According to HSE06 on r2SCAN geometries, an O atom (bonded to 4 Zn; 3.81 Å from the defect) at an O vacancy (charge +2; the missing O was bonded to 1 Ga and 2 Zn; nearest metals Zn at 2.4 Å, Ga at 2.4 Å, Zn at 3.0 Å, Zn at 3.2 Å and Zn at 3.5 Å) in amorphous Ga-Zn-O with Ga:Zn = 1:2 (remark: such values missed their lab check; a learned potential made the glass) has a C_Q(¹⁷O) of 4.62 MHz. According to r2SCAN ΔSCF on r2SCAN+rVV10 geometries, a surface N atom (bonded to 2 Si, and to Al of the adsorbate; 0.2 Å below the adsorbate-free surface's top heavy atom) beside intact adsorbed AlEt3 on bare β-Si3N4(0001) (coverage 0.67 per nm²) (remark: its lab check passed, but had no case like this; the surface is metastable, as it has a lower form; at best metastable, as a reacted form is lower) has a N 1s binding energy (referenced to the vacuum level of the adsorbate-free surface, calibrated to one measured line) of 402.98 eV, a N 1s binding energy shift relative to the substrate peak of 0.35 eV, an initial-state contribution to the substrate-referenced nitrogen 1s binding-energy shift of 0.35 eV and a final-state contribution to the N 1s core-level shift relative to the substrate peak of 0.00 eV. According to DD-PBE0 on HSE06 geometries, N on O's site next to Si on Hf's site in HfZrO4 in Pc (polar orthorhombic phase, Hf and Zr in alternate (001) planes, charge +2, spin 1/2, on the O site with 2 Hf and 2 Zr at a mean 2.19 Å, about C1 symmetry, nucleus: Hf with 7 O at 2.09 to 2.24 Å, 3.5 Å from the atom with the most spin) (remark: the isotropic part lacks core polarization) has a Hf-177 isotropic HFCC of -4.62 MHz and an axial part (A∥ − A_iso)/2 of the ¹⁷⁷Hf hyperfine tensor of -0.33 MHz. At the r2SCAN+rVV10//rev-vdW-DF2 level, IrCl₃ adsorbed on Si-terminated IrSi(011) (axes b < a < c) carrying 7.6 preadsorbed Si per nm² (1.57 nm² surface supercell) (remark: the same calculation in rev-vdW-DF2 missed its lab check on clean surfaces; an adsorbed state may be short-lived; it may split as it lands) shows a ΔE_ads (negative for stable adsorption) of -6.76 eV.